First-principles data

LiGeBr3 [R3c] by HSE06 => theoretical minimum direct energy gap 3.55 eV